Computed values

Q: What does HISS give for LuTeH(11$\bar{2}$0) (#187) (thickness t = 5.8 Å)?
A: The EA is 3.23 eV.

Q: What does r2SCAN meta-GGA give for CdPbSe$_{2}$(10$\bar{1}$0) (#186) (thickness t = 11.0 Å)?
A: The EA is 3.84 eV.

Task: estimate the HISS result for an atomically thin sheet of W$_{2}$S$_{3}$Te (#10) (1 monolayer) (remark: doubtful).
Answer: EA 3.10 eV

Task: estimate the HSE06 hybrid DFT result for CoLaSrH$_{6}$(110) (#216) (thickness t = 10.3 Å) (remark: doubtful).
Answer: EA 2.63 eV

Q: What does rVV10 give for a sheet of Hf3Zr2S2Se8 (Cm) (1 layer)?
A: The EA is 5.17 eV.

Task: estimate the DFT (PBEsol) result for AlInCu$_{2}$S$_{2}$Se$_{2}$(100) (#5) (thickness t = 8.3 Å).
Answer: EA 3.91 eV

Task: estimate the DFT (PBEsol) result for the (100) surface of Cs2HgSnTe4 (I-42m) (9.0 Å film).
Answer: EA 3.91 eV

Q: What does HISS give for GaKH$_{2}$(001) (#63) (thickness t = 18.0 Å)?
A: The EA is 2.74 eV.

Task: estimate the DFT (PBEsol) result for the (11-20) surface of K2Hg2AsSb (P3m1) (7.0 Å film).
Answer: EA 3.68 eV

Q: What does DFT (PBEsol) give for SnGeTe$_{2}$(100) (#43) (thickness t = 10.8 Å)?
A: The EA is 4.48 eV.

Q: What does DFT-LDA give for ZnCd$_{2}$S$_{2}$Te(11$\bar{2}$0) (#156) (thickness t = 8.3 Å)?
A: The EA is 4.10 eV.

Task: estimate the r2SCAN+rVV10 result for Cr$_{2}$MnAg$_{2}$S$_{6}$(010) (#12) (thickness t = 5.1 Å) (remark: doubtful: the run may have ended in a false, metastable or unconverged electronic or spin state).
Answer: EA 5.05 eV